Relaxed structures from a DFT study of a Si vacancy near the interface of Hf0.5Zr0.5O2/SiO2 on Si(001)

They can include metastable forms and reference structures, such as a clean host or a free molecule. Learned potentials proposed many of the starting structures, and made any amorphous part.

A periodic cell (H4Hf17O130Si121Zr16, charge +1, net moment 1 μB), relaxed in r2SCAN:
288
Lattice="10.8885 0 0 0 10.8885 0 1.0861 -0.355 38.0228" pbc="T T T"
O 2.872 2.759 0.173
O 8.335 8.148 0.23
Si 4.048 3.888 0.284
Si 9.482 9.3 0.261
Si 1.607 1.762 0.425
Si 2.029 7.088 0.378
Si 4.127 9.435 0.437
Si 7.233 6.991 0.509
Si 7.531 1.834 0.571
Si 9.205 3.618 0.617
Si 0.267 8.182 1.549
Si 2.849 0.097 1.647
Si 8.507 0.054 1.715
Si 5.696 2.825 1.659
Si 3.05 5.497 1.726
Si 5.653 8.218 1.745
Si 8.346 5.418 1.835
Si 0.123 2.799 1.868
Si 4.294 1.442 3.005
Si 9.835 6.832 3.028
Si 1.549 9.559 3.013
Si 7.054 9.602 3.038
Si 1.587 4.196 3.084
Si 4.36 6.834 3.136
Si 9.801 1.327 3.199
Si 6.942 4.138 3.177
Si 5.653 0.057 4.377
Si 8.367 2.736 4.45
Si 2.947 2.808 4.427
Si 2.934 8.213 4.404
Si 8.421 8.2 4.367
Si 0.273 -0.02 4.501
Si 0.271 5.519 4.488
Si 5.655 5.504 4.554
Si 1.621 1.406 5.796
Si 6.996 1.383 5.78
Si 9.754 4.121 5.784
Si 7.07 6.869 5.81
Si 9.742 9.528 5.791
Si 4.303 9.573 5.762
Si 4.272 4.177 5.893
Si 1.642 6.881 5.862
Si 8.374 0.022 7.113
Si 5.638 2.731 7.139
Si 0.23 2.758 7.138
Si 5.716 8.268 7.117
Si 2.962 0.036 7.157
Si 8.398 5.473 7.162
Si 11.079 8.173 7.16
Si 2.967 5.557 7.334
Si 4.312 1.389 8.532
Si 9.726 1.381 8.461
Si 1.565 4.131 8.531
Si 6.981 4.107 8.468
Si 9.742 6.816 8.546
Si 1.585 9.517 8.465
Si 7.043 9.573 8.509
Si 11.048 -0.034 9.836
Si 5.583 5.417 9.834
Si 2.933 8.092 9.784
Si 5.681 0.02 9.867
Si 8.328 2.705 9.87
Si 2.933 2.765 9.854
Si 11.066 5.431 9.903
Si 8.352 8.174 9.876
Si 1.544 1.355 11.08
Si 4.35 9.454 11.126
Si 9.659 4.07 11.21
Si 1.585 6.794 11.202
Si 6.922 6.815 11.172
Si 7.008 1.347 11.291
Si 4.284 4.098 11.273
Si 9.692 9.525 11.266
Si 2.934 0.013 12.37
Si 11.045 2.636 12.453
Si 8.276 5.429 12.562
Si 2.946 5.504 12.622
Si 5.657 8.164 12.633
Si 11.097 8.162 12.574
Si 8.315 -0.052 12.705
Si 5.661 2.711 12.663
Si 1.509 4.031 13.725
Si 1.648 9.578 13.758
Si 4.246 1.267 13.893
Si 9.764 1.307 13.941
Si 9.687 6.799 13.896
Si 6.974 4.103 14.045
Si 4.233 6.911 14.057
Si 6.983 9.468 14.157
Si 2.608 2.496 15.068
Si 10.899 5.177 15.063
Si 0.539 0.165 15.183
Si 8.703 2.947 15.211
Si 3.263 8.763 15.244
Si 5.08 10.393 15.242
Si 5.823 5.759 15.336
Si 8.23 7.833 15.466
O 1.544 1.379 15.604
O 9.814 4.075 15.668
O 7.052 6.746 15.756
H 0.784 5.849 16.129
O 3.071 3.292 16.401
O 8.16 2.174 16.536
H 5.358 -0.034 16.631
O 11.195 10.229 16.577
O 5.075 5.433 16.738
O 2.484 8.644 16.704
O 8.915 8.088 16.935
Si 1.279 9.352 17.567
O 6.487 3.6 17.858
Si 7.846 2.735 18.033
Si 2.585 3.365 17.954
O 1.063 3.977 18.035
O 10.019 5.907 17.97
Si 5.3 4.664 18.142
Si 9.776 7.495 18.2
O 11.218 8.229 18.229
O 9.229 3.47 18.497
O 2.652 1.883 18.565
O 3.819 4.192 18.634
Si 10.505 4.496 18.638
O 1.96 10.254 18.716
O 7.398 1.552 19.006
O 5.919 5.59 19.31
Si 2.06 0.759 19.554
O 8.989 7.744 19.617
O 11.446 1.267 19.916
O 6.631 10.111 19.998
O 10.754 4.759 20.2
Si 7.506 0.577 20.284
O 9.105 0.283 20.424
Si 6.386 5.23 20.827
O 2.937 0.598 20.892
Si 10.364 1.04 21.074
O 7.842 4.587 21.065
Si 9.21 8.027 21.213
Hf 5.996 8.838 21.348
O 5.308 4.18 21.471
O 6.377 6.707 21.515
O 10.416 8.972 21.513
O 7.077 1.236 21.683
O 3.281 5.771 21.703
Zr 9.742 4.495 21.83
O 10.023 2.434 21.898
O 4.144 8.257 21.922
O 7.881 8.627 22.04
O 9.349 6.632 22.083
O 2.878 3.155 22.195
Si 3.915 4.378 22.236
O 1.553 7.681 22.189
O 10.985 0.289 22.371
Si 3.027 7.193 22.414
O 5.393 10.311 22.612
Hf 3.166 1.058 22.811
Zr 0.683 9.233 23.134
O 11.32 4.813 23.165
O 2.569 9.986 23.303
Zr 7.604 6.673 23.366
Hf 6.589 0.877 23.582
O 4.908 1.97 23.619
O 1.596 1.826 23.751
O 3.856 4.608 23.894
O 6.477 5.044 23.851
Hf 10.437 1.56 23.983
O 8.418 1.991 24.033
O 8.875 4.893 23.952
O 3.351 7.213 24.087
O 5.886 7.643 24.079
Hf 1.86 3.836 24.208
Zr 4.432 9.22 24.169
O 11.485 7.843 24.715
Zr 10.445 6.031 24.787
O 8.744 7.48 24.836
O 10.635 10.648 24.796
O 6.255 10.169 24.927
Hf 5.047 5.951 25.025
O 3.718 0.341 25.103
Zr 7.527 3.638 25.064
O 11 3.094 25.295
O 1.41 5.483 25.504
O 6.591 1.698 25.587
Zr 4.55 2.23 25.79
O 2.705 3.027 25.948
O 5.598 4.05 25.968
Hf 2.157 7.328 26.065
O 3.716 8.773 26.086
O 6.719 6.29 26.36
O 3.78 6.056 26.566
O 8.634 9.759 26.587
O 9.797 6.003 26.665
Zr 6.83 -0.242 26.815
Hf 8.313 7.597 26.843
Hf 10.536 10.454 26.843
O 1.467 0.8 26.924
O 1.272 9.131 26.93
O 8.006 3.758 26.97
Zr 3.029 10.483 26.968
O 9.941 1.484 27.113
Hf 0.929 2.738 27.202
O 4.722 0.884 27.404
O 6.529 8.798 27.629
Zr 6.502 4.936 27.943
O 1.886 6.872 28.104
O 9.963 7.929 28.113
O 7.295 1.143 28.248
O 10.399 3.933 28.27
O 2.249 3.763 28.394
Hf 8.886 2.517 28.463
O 4.909 3.648 28.479
Zr 3.356 5.478 28.557
O 8.029 6.185 28.611
Hf 9.961 5.872 28.831
O 5.215 6.405 28.924
O 10.612 10.344 28.939
O 2.778 9.705 28.953
Zr 11.715 8.523 29.059
Zr 5.617 1.885 29.271
O 0.909 1.874 29.441
O 7.298 3.478 29.479
Hf 5.787 8.332 29.467
O 5.416 10.466 29.719
O 3.735 1.5 29.968
O 11.074 6.94 30.213
Hf 2.355 2.958 30.285
O 9.251 1.885 30.36
O 2.914 5.096 30.457
O 7.39 8.205 30.471
Hf 3.613 10.359 30.595
Zr 10.887 0.497 30.675
O 9.549 4.685 30.817
O 4.425 8.471 30.98
O 0.917 9.371 30.984
O 5.843 2.523 31.335
Zr 7.92 3.26 31.492
O 1.979 0.873 31.696
O 1.05 3.692 31.731
Si 10.58 4.517 32.038
Si 7.718 8.426 32.036
O 3.496 3.369 32.167
O 7.091 4.97 32.18
Hf 11.171 7.872 32.228
O 2.404 7.223 32.348
O 9.181 7.873 32.31
O 9.887 0.128 32.403
O 7.469 9.977 32.4
Si 4.836 2.608 32.613
Zr 2.519 5.187 32.56
O 7.798 1.728 32.747
O 11.228 5.824 32.721
O 3.229 9.85 32.783
O 6.514 7.622 32.873
Si 8.406 0.266 33.029
O 4.286 1.128 33.015
Hf 4.073 7.968 33.036
Si 2.771 0.487 33.084
O 4.745 5.965 33.063
O 9.773 3.607 33.157
Si 6.392 5.97 33.204
O 5.445 3.342 33.942
O 11.219 8.726 34.025
O 1.949 0.79 34.412
O 2.439 5.232 34.532
O 7.203 5.859 34.622
O 8.251 0.081 34.655
Si 9.997 3.456 34.81
O 3.425 7.656 34.909
O 11.518 2.896 35.17
O 8.804 2.532 35.356
O 3.494 2.568 35.441
O 9.661 4.929 35.377
O 9.277 7.487 35.359
Si 1.968 1.97 35.531
Si 5.119 2.828 35.466
Si 2.46 6.497 35.538
Si 10.774 8.161 35.456
O 6.206 1.607 35.637
Si 8.511 6.075 35.57
Si 7.817 1.272 35.654
O 11.843 7.016 35.863
O 5.446 3.845 36.709
O 10.82 9.26 36.694
O 1.879 1.292 37.01
O 2.91 5.934 37.004
O 7.909 6.001 37.087
O 8.167 0.821 37.163
H 10.783 3.708 37.321
H 5.86 9.662 37.256
O 4.121 7.953 37.991

A periodic cell (H4Hf17O130Si121Zr16, charge +2), relaxed in r2SCAN:
288
Lattice="10.8885 0 0 0 10.8885 0 1.0861 -0.355 38.0228" pbc="T T T"
O 2.848 2.756 0.2
Si 4.031 3.877 0.28
O 8.314 8.138 0.256
Si 9.461 9.287 0.254
Si 1.586 1.75 0.413
Si 2.008 7.064 0.37
Si 4.113 9.418 0.429
Si 7.205 6.979 0.496
Si 7.512 1.817 0.56
Si 9.188 3.602 0.607
Si 2.832 0.083 1.633
Si 0.242 8.165 1.555
Si 8.484 0.039 1.724
Si 5.677 2.805 1.662
Si 3.029 5.479 1.735
Si 8.314 5.398 1.819
Si 5.638 8.209 1.757
Si 0.099 2.779 1.866
Si 4.274 1.416 2.997
Si 9.785 6.814 3.012
Si 1.534 9.55 2.999
Si 1.558 4.172 3.082
Si 4.337 6.825 3.135
Si 7.037 9.593 3.056
Si 9.778 1.314 3.203
Si 6.923 4.123 3.172
Si 5.63 0.051 4.396
Si 2.929 2.773 4.42
Si 2.91 8.212 4.402
Si 8.399 8.182 4.399
Si 0.261 -0.039 4.501
Si 8.347 2.726 4.46
Si 0.216 5.504 4.459
Si 5.635 5.489 4.552
Si 1.593 1.38 5.809
Si 6.976 1.384 5.795
Si 9.73 4.111 5.789
Si 7.041 6.845 5.829
Si 1.57 6.868 5.798
Si 9.739 9.528 5.807
Si 4.285 9.562 5.772
Si 4.245 4.14 5.856
Si 8.369 0.02 7.128
Si 2.953 0.007 7.203
Si 0.216 2.748 7.153
Si 5.624 2.749 7.158
Si 8.379 5.459 7.184
Si 2.908 5.564 7.229
Si 5.648 8.231 7.179
Si 11.092 8.155 7.196
Si 4.306 1.393 8.54
Si 9.713 1.381 8.481
Si 1.571 4.128 8.512
Si 6.982 4.1 8.509
Si 1.514 9.556 8.505
Si 7.048 9.564 8.516
Si 9.721 6.817 8.558
Si 4.304 6.92 8.607
Si 5.676 0.01 9.859
Si 11.042 -0.019 9.878
Si 8.32 2.702 9.894
Si 2.949 2.789 9.86
Si 11.067 5.424 9.883
Si 5.639 5.476 9.915
Si 8.355 8.178 9.905
Si 1.56 1.38 11.09
Si 4.37 9.461 11.136
Si 9.666 4.062 11.239
Si 6.997 1.345 11.316
Si 4.32 4.097 11.289
Si 1.45 6.714 11.347
Si 7.009 6.802 11.265
Si 9.676 9.545 11.293
Si 2.935 -0.007 12.347
Si 11.062 2.644 12.466
Si 8.335 5.439 12.626
Si 3.013 5.542 12.621
Si 5.666 8.155 12.637
Si 11.084 8.213 12.622
Si 8.304 -0.038 12.724
Si 5.663 2.719 12.687
Si 1.522 4.073 13.704
Si 1.672 9.598 13.784
Si 4.256 1.254 13.89
Si 9.769 1.316 13.951
Si 9.727 6.805 13.961
Si 7.001 4.097 14.079
Si 4.257 6.933 14.088
Si 6.982 9.484 14.176
Si 2.622 2.515 15.055
Si 10.948 5.191 15.113
Si 0.544 0.181 15.192
Si 8.73 2.95 15.241
Si 3.276 8.774 15.273
Si 5.086 10.406 15.266
Si 5.839 5.756 15.355
Si 8.236 7.848 15.494
O 1.527 1.425 15.572
O 9.857 4.075 15.67
O 7.067 6.75 15.758
H 0.871 5.812 16.178
O 3.063 3.318 16.384
H 5.367 0 16.646
O 8.203 2.162 16.558
O 11.218 10.253 16.586
O 5.073 5.448 16.745
O 2.486 8.647 16.716
O 8.913 8.11 16.955
Si 1.286 9.364 17.589
O 6.508 3.616 17.808
Si 7.858 2.745 18.047
Si 2.588 3.368 17.953
O 1.072 3.989 18.042
O 10.029 5.918 17.956
Si 5.315 4.661 18.144
Si 9.779 7.502 18.219
O 11.218 8.242 18.231
O 2.65 1.875 18.532
O 9.238 3.487 18.503
O 3.836 4.177 18.624
Si 10.514 4.513 18.652
O 1.976 10.258 18.729
O 7.377 1.581 19.022
O 5.936 5.58 19.309
Si 2.073 0.772 19.561
O 8.988 7.741 19.625
O 0.572 1.28 19.916
O 6.637 10.12 19.995
O 10.76 4.791 20.205
Si 7.51 0.585 20.29
O 9.115 0.304 20.394
Si 6.392 5.238 20.836
O 2.959 0.621 20.887
Si 10.368 1.054 21.068
O 7.848 4.593 21.066
Si 9.212 8.037 21.222
Hf 5.998 8.853 21.355
O 5.31 4.19 21.471
O 6.383 6.72 21.509
O 10.421 8.984 21.499
O 7.096 1.233 21.695
O 3.284 5.78 21.698
Zr 9.745 4.507 21.842
O 10.026 2.448 21.888
O 4.146 8.266 21.912
O 7.884 8.642 22.045
O 9.352 6.644 22.09
O 2.882 3.164 22.195
Si 3.916 4.389 22.238
O 1.555 7.692 22.181
O 10.977 0.297 22.366
Si 3.029 7.203 22.409
O 5.387 10.327 22.614
Hf 3.174 1.071 22.818
Zr 0.685 9.242 23.13
O 11.323 4.824 23.166
O 2.568 9.998 23.296
Zr 7.604 6.687 23.372
Hf 6.591 0.884 23.593
O 4.913 1.984 23.625
O 1.596 1.834 23.746
O 6.478 5.057 23.848
O 3.855 4.621 23.894
O 8.877 4.901 23.949
Hf 10.437 1.567 23.982
O 8.42 2.003 24.034
O 3.351 7.225 24.082
O 5.885 7.655 24.074
Hf 1.862 3.845 24.209
Zr 4.428 9.232 24.17
O 11.486 7.85 24.709
Zr 10.446 6.04 24.789
O 8.745 7.488 24.839
O 10.635 10.655 24.793
O 6.253 10.176 24.929
Hf 5.047 5.962 25.023
O 3.715 0.351 25.099
Zr 7.527 3.647 25.063
O 10.999 3.103 25.292
O 1.409 5.491 25.506
O 6.593 1.704 25.593
Zr 4.551 2.24 25.799
O 2.704 3.034 25.947
O 5.598 4.059 25.963
Hf 2.155 7.336 26.064
O 3.713 8.782 26.085
O 6.718 6.296 26.358
O 3.779 6.064 26.564
O 8.631 9.764 26.588
O 9.794 6.007 26.667
Zr 6.827 -0.241 26.819
Hf 8.31 7.602 26.846
Hf 10.533 10.46 26.839
O 1.463 0.807 26.923
O 1.267 9.136 26.928
O 8.003 3.763 26.971
Zr 3.025 10.49 26.966
O 9.937 1.491 27.11
Hf 0.922 2.744 27.198
O 4.72 0.885 27.405
O 6.527 8.798 27.631
Zr 6.497 4.94 27.94
O 1.882 6.877 28.103
O 9.959 7.93 28.117
O 7.292 1.143 28.251
O 10.394 3.936 28.273
O 2.243 3.764 28.394
Hf 8.88 2.52 28.461
O 4.904 3.643 28.466
Zr 3.348 5.48 28.551
O 8.023 6.186 28.612
Hf 9.955 5.874 28.83
O 5.208 6.403 28.924
O 10.607 10.347 28.936
O 2.771 9.707 28.95
Zr 11.71 8.526 29.055
Zr 5.611 1.886 29.268
O 0.901 1.876 29.443
O 7.288 3.478 29.478
Hf 5.781 8.329 29.465
O 5.408 10.462 29.716
O 3.73 1.5 29.97
O 11.067 6.942 30.217
Hf 2.348 2.957 30.283
O 9.242 1.886 30.362
O 2.908 5.098 30.456
O 7.383 8.202 30.471
Hf 3.607 10.358 30.59
Zr 10.879 0.498 30.671
O 9.538 4.684 30.822
O 4.418 8.469 30.982
O 0.91 9.373 30.983
O 5.837 2.518 31.337
Zr 7.912 3.257 31.487
O 1.973 0.874 31.696
O 1.043 3.695 31.732
Si 10.573 4.518 32.04
Si 7.708 8.428 32.035
O 3.489 3.369 32.168
O 7.08 4.967 32.177
Hf 11.159 7.871 32.217
O 9.17 7.876 32.319
O 9.879 0.126 32.403
O 2.394 7.226 32.351
O 7.456 9.98 32.398
Zr 2.511 5.189 32.548
Si 4.828 2.608 32.609
O 11.218 5.825 32.724
O 7.793 1.732 32.759
O 3.224 9.851 32.787
O 6.504 7.623 32.873
Si 8.398 0.265 33.023
O 4.277 1.133 33.028
Hf 4.064 7.969 33.03
Si 2.763 0.488 33.081
O 4.734 5.964 33.06
O 9.769 3.607 33.163
Si 6.38 5.97 33.194
O 5.434 3.342 33.944
O 11.214 8.72 34.027
O 1.938 0.791 34.409
O 2.425 5.224 34.529
O 7.191 5.855 34.615
O 8.244 0.074 34.653
Si 9.988 3.453 34.81
O 3.421 7.65 34.916
O 11.509 2.898 35.182
O 8.803 2.524 35.373
O 9.646 4.921 35.392
O 9.269 7.48 35.369
Si 10.767 8.152 35.449
Si 1.957 1.97 35.523
O 3.486 2.562 35.459
Si 5.11 2.822 35.459
Si 2.451 6.49 35.527
Si 7.809 1.265 35.645
O 6.199 1.605 35.644
Si 8.496 6.07 35.559
O 11.839 7.017 35.88
O 5.433 3.834 36.716
O 10.798 9.251 36.698
O 1.862 1.286 37.006
O 2.896 5.915 37.001
O 7.881 6.003 37.078
O 8.149 0.802 37.161
H 5.849 9.631 37.243
H 10.783 3.696 37.32
O 4.106 7.93 38.014

A periodic cell (H4Hf17O130Si121Zr16, charge +2), relaxed in r2SCAN:
288
Lattice="10.8885 0 0 0 10.8885 0 1.0861 -0.355 38.0228" pbc="T T T"
O 2.861 2.755 0.197
O 8.325 8.148 0.249
Si 9.477 9.293 0.248
Si 4.044 3.875 0.278
Si 1.595 1.757 0.415
Si 2.02 7.073 0.362
Si 4.116 9.43 0.417
Si 7.224 6.984 0.494
Si 7.528 1.825 0.552
Si 9.203 3.612 0.6
Si 0.258 8.172 1.537
Si 2.835 0.088 1.63
Si 8.508 0.052 1.706
Si 5.696 2.806 1.655
Si 3.045 5.489 1.714
Si 5.645 8.217 1.727
Si 8.337 5.405 1.818
Si 0.112 2.792 1.863
Si 4.281 1.418 2.993
Si 9.826 6.817 3.011
Si 1.534 9.557 2.996
Si 7.048 9.594 3.021
Si 1.584 4.188 3.071
Si 4.355 6.833 3.113
Si 9.793 1.322 3.196
Si 6.943 4.123 3.165
Si 8.426 8.209 4.348
Si 5.665 0.051 4.371
Si 8.366 2.731 4.449
Si 2.935 2.789 4.407
Si 2.917 8.204 4.369
Si 0.268 -0.023 4.495
Si 0.26 5.502 4.473
Si 5.644 5.492 4.521
Si 4.248 9.581 5.746
Si 1.612 1.405 5.795
Si 6.988 1.382 5.784
Si 9.752 4.114 5.786
Si 7.082 6.825 5.785
Si 1.617 6.895 5.832
Si 9.738 9.525 5.79
Si 4.278 4.152 5.858
Si 5.817 8.371 6.982
Si 8.366 0.017 7.105
Si 5.639 2.735 7.144
Si 0.229 2.757 7.141
Si 2.948 0.05 7.172
Si 2.929 5.521 7.225
Si 8.408 5.465 7.176
Si 11.079 8.181 7.165
Si 4.311 1.399 8.536
Si 9.72 1.378 8.476
Si 1.572 4.142 8.539
Si 6.984 4.108 8.48
Si 9.746 6.822 8.549
Si 1.578 9.527 8.479
Si 7.036 9.572 8.555
Si 2.928 8.146 9.827
Si 5.672 0.04 9.887
Si 11.047 -0.023 9.85
Si 8.334 2.709 9.88
Si 2.942 2.779 9.862
Si 5.622 5.42 9.868
Si 11.075 5.445 9.909
Si 8.367 8.169 9.897
Si 1.547 1.371 11.087
Si 9.668 4.078 11.216
Si 1.593 6.804 11.213
Si 6.938 6.823 11.205
Si 4.357 9.477 11.161
Si 7.017 1.357 11.306
Si 4.292 4.111 11.286
Si 9.697 9.536 11.281
Si 2.933 0.037 12.392
Si 11.05 2.647 12.465
Si 8.294 5.432 12.585
Si 2.954 5.516 12.634
Si 11.103 8.173 12.587
Si 8.317 -0.045 12.721
Si 5.67 2.721 12.678
Si 5.665 8.175 12.656
Si 1.515 4.043 13.733
Si 1.653 9.589 13.768
Si 4.252 1.282 13.911
Si 9.77 1.315 13.95
Si 9.701 6.808 13.913
Si 6.982 4.109 14.06
Si 4.238 6.921 14.071
Si 6.989 9.479 14.177
Si 2.611 2.511 15.084
Si 10.911 5.185 15.084
Si 0.541 0.171 15.199
Si 8.709 2.95 15.229
Si 3.267 8.773 15.259
Si 5.085 10.405 15.26
Si 5.826 5.765 15.353
Si 8.238 7.842 15.482
O 1.545 1.389 15.601
O 9.824 4.08 15.666
O 7.06 6.753 15.749
H 0.803 5.853 16.145
O 3.069 3.309 16.408
O 8.167 2.172 16.543
H 5.364 -0.017 16.646
O 11.199 10.232 16.582
O 5.073 5.445 16.747
O 2.483 8.649 16.707
O 8.922 8.096 16.942
Si 1.281 9.356 17.584
O 6.488 3.607 17.834
Si 7.844 2.74 18.044
Si 2.584 3.372 17.969
O 1.063 3.984 18.038
O 10.021 5.909 17.961
Si 5.305 4.667 18.152
Si 9.779 7.494 18.214
O 11.222 8.227 18.231
O 9.229 3.476 18.492
O 2.653 1.884 18.559
O 3.823 4.196 18.639
Si 10.505 4.502 18.649
O 1.967 10.26 18.719
O 7.382 1.561 19.01
O 5.931 5.59 19.311
Si 2.066 0.765 19.564
O 8.986 7.741 19.62
O 11.452 1.272 19.917
O 6.633 10.111 19.994
O 10.754 4.772 20.204
Si 7.506 0.577 20.286
O 9.109 0.293 20.403
Si 6.391 5.234 20.835
O 2.947 0.603 20.893
Si 10.363 1.045 21.071
O 7.846 4.587 21.062
Si 9.211 8.031 21.218
Hf 5.997 8.844 21.353
O 5.31 4.183 21.468
O 6.383 6.713 21.514
O 10.421 8.975 21.499
O 7.086 1.23 21.688
O 3.283 5.772 21.699
Zr 9.742 4.498 21.841
O 10.022 2.439 21.892
O 4.146 8.258 21.916
O 7.884 8.636 22.043
O 9.349 6.636 22.086
O 2.882 3.155 22.194
Si 3.917 4.38 22.236
O 1.554 7.683 22.183
O 10.976 0.289 22.368
Si 3.028 7.194 22.41
O 5.388 10.318 22.613
Hf 3.172 1.06 22.819
Zr 0.684 9.234 23.13
O 11.323 4.816 23.165
O 2.567 9.988 23.3
Zr 7.605 6.68 23.372
Hf 6.591 0.878 23.587
O 4.912 1.976 23.623
O 1.595 1.827 23.747
O 6.479 5.049 23.848
O 3.856 4.612 23.893
O 8.877 4.895 23.95
Hf 10.437 1.56 23.982
O 8.419 1.996 24.032
O 3.351 7.215 24.083
O 5.886 7.647 24.077
Hf 1.862 3.837 24.207
Zr 4.43 9.222 24.169
O 11.487 7.843 24.71
Zr 10.447 6.032 24.788
O 8.747 7.482 24.838
O 10.635 10.649 24.794
O 6.255 10.17 24.927
Hf 5.048 5.954 25.023
O 3.716 0.344 25.098
Zr 7.527 3.64 25.063
O 11 3.097 25.292
O 1.411 5.483 25.505
O 6.593 1.697 25.591
Zr 4.552 2.233 25.795
O 2.705 3.027 25.946
O 5.599 4.052 25.965
Hf 2.157 7.329 26.062
O 3.715 8.775 26.084
O 6.72 6.288 26.357
O 3.781 6.057 26.564
O 8.633 9.758 26.588
O 9.796 6 26.666
Zr 6.829 -0.246 26.815
Hf 8.312 7.596 26.844
Hf 10.535 10.454 26.838
O 1.465 0.8 26.924
O 1.27 9.13 26.927
O 8.005 3.756 26.971
Zr 3.028 10.484 26.964
O 9.94 1.484 27.109
Hf 0.926 2.738 27.196
O 4.721 0.88 27.403
O 6.53 8.792 27.629
Zr 6.5 4.934 27.94
O 1.883 6.87 28.102
O 9.962 7.925 28.115
O 7.294 1.137 28.25
O 10.397 3.929 28.272
O 2.246 3.759 28.393
Hf 8.883 2.514 28.46
O 4.907 3.639 28.471
Zr 3.352 5.475 28.55
O 8.027 6.18 28.612
Hf 9.958 5.868 28.828
O 5.212 6.399 28.923
O 2.776 9.7 28.948
O 10.611 10.341 28.937
Zr 11.714 8.521 29.053
Zr 5.614 1.88 29.266
O 0.907 1.87 29.443
O 7.293 3.472 29.478
Hf 5.786 8.325 29.463
O 5.411 10.456 29.715
O 3.735 1.494 29.971
O 11.071 6.938 30.216
Hf 2.354 2.952 30.281
O 9.246 1.88 30.361
O 2.913 5.093 30.456
O 7.388 8.199 30.47
Hf 3.609 10.352 30.588
Zr 10.884 0.492 30.67
O 9.543 4.678 30.82
O 4.422 8.463 30.981
O 0.92 9.368 30.981
O 5.843 2.512 31.336
Zr 7.918 3.251 31.485
O 1.978 0.869 31.698
O 1.05 3.689 31.73
Si 10.579 4.512 32.036
Si 7.714 8.424 32.033
O 3.495 3.365 32.167
O 7.09 4.961 32.182
Hf 11.166 7.866 32.213
O 2.4 7.221 32.35
O 9.177 7.873 32.318
O 9.886 0.12 32.402
O 7.462 9.975 32.398
Zr 2.516 5.183 32.547
Si 4.834 2.603 32.609
O 11.223 5.82 32.721
O 7.799 1.727 32.76
O 3.233 9.846 32.787
O 6.511 7.618 32.873
Si 8.405 0.26 33.022
O 4.283 1.129 33.032
Hf 4.072 7.964 33.027
Si 2.771 0.482 33.082
O 4.742 5.959 33.062
O 9.777 3.6 33.16
Si 6.388 5.966 33.197
O 5.442 3.338 33.943
O 11.224 8.716 34.023
O 1.948 0.784 34.414
O 2.43 5.22 34.529
O 7.199 5.855 34.62
O 8.253 0.069 34.653
Si 9.996 3.449 34.805
O 3.427 7.648 34.914
O 11.516 2.892 35.181
O 8.81 2.523 35.371
O 9.658 4.919 35.385
O 9.278 7.479 35.37
Si 10.777 8.15 35.446
Si 1.965 1.967 35.523
O 3.494 2.56 35.462
Si 5.119 2.818 35.457
Si 2.458 6.488 35.523
Si 7.817 1.262 35.64
O 6.207 1.6 35.642
Si 8.508 6.067 35.558
O 11.847 7.014 35.88
O 5.448 3.829 36.714
O 10.813 9.254 36.691
O 1.868 1.288 37.01
O 2.906 5.916 36.998
O 7.903 5.994 37.081
O 8.16 0.803 37.158
H 5.845 9.66 37.236
H 10.8 3.711 37.316
O 4.11 7.943 37.995
